DFT results

gaseous W(CF3)F5, name: pentafluoro(trifluoromethyl)tungsten by binary-encounter-Bethe (BEB) theory on Hartree-Fock orbitals with an ωB97M-V threshold (remark: not checked against measurements; its ionization threshold is unsure; Hartree-Fock's electronic state may differ from DFT's) → electron-impact ionization rate coefficient (Maxwellian electrons, kT = 2 eV) 2.1e-17 m³/s, electron-impact ionization rate coefficient (Maxwellian electrons, kT = 3 eV) 3e-16 m³/s, electron-impact ionization rate coefficient (Maxwellian electrons, kT = 5 eV) 3.8e-15 m³/s, electron-impact ionization rate coefficient (Maxwellian electrons, kT = 10 eV) 3.7e-14 m³/s
gaseous HfCp2Cl, name: chlorobis(cyclopentadienyl)hafnium by binary-encounter-Bethe (BEB) theory on Hartree-Fock orbitals with an ωB97M-V threshold (remark: not checked against measurements; Hartree-Fock's electronic state may differ from DFT's) → electron-impact ionization rate coefficient (Maxwellian electrons, kT = 2 eV) 2e-15 m³/s, electron-impact ionization rate coefficient (Maxwellian electrons, kT = 3 eV) 1e-14 m³/s, electron-impact ionization rate coefficient (Maxwellian electrons, kT = 5 eV) 5e-14 m³/s, electron-impact ionization rate coefficient (Maxwellian electrons, kT = 10 eV) 2.2e-13 m³/s